[HSE06 on r2SCAN+rVV10 geometries] silicon-doped wurtzite Al0.67Sc0.33N (6.25% of the cation sites) with 2.08% compensating cation vacancies, stress-free, one quasi-random Al28Sc16Si3N48 cell, lowest unconstrained path found for polarization reversal in 48 formula units (remark: not checked against measurements): polarization reversal barrier = 63.9 meV per formula unit
[r2SCAN on HSE06 geometries] monoclinic ZrO2 in P21/c, interstitial C, charge -1, spin 1/2, about C1 symmetry, nucleus: Zr with 7 O at 2.05 to 2.34 Å and 1 C at 2.47 Å, 2.47 Å from the atom with the most spin (remark: this charge is never the stable one; the isotropic part lacks core polarization; in a test radical the isotropic part was over 25% off the all-electron value): b(⁹¹Zr) (axial hf coupling, A∥ = a + 2b) = -4.60 MHz
[r2SCAN-D4/SMD//B3LYP-D4] aqueous cleavage of the Si-F bond of Si(OSiH3)3-F (a cluster model of fluorinated SiO2) by OH⁻, 3 further explicit waters, etchant at 1 mol/L, associative path (remark: this method missed its lab check): G(reactant complex) − G(separated reactants) at 25 °C = 32.4 kJ/mol, free energy of the adduct intermediate relative to the isolated reactants at 25 °C = -23.7 kJ/mol, Gibbs energy at 25 °C of the second transition state, where the silicon–fluorine bond breaks, referenced to infinitely separated reactants = -16.8 kJ/mol, Gibbs energy ΔG of the post-reactive complex relative to the reactants at infinite separation (25 °C) = -33.7 kJ/mol
[ωB97M-V//ωB97X-D3(BJ)] the gas-phase dissociation OsF4⁻ → OsF3⁻ + F (remark: not checked against measurements): dissociation energy D_0 = 5.67 eV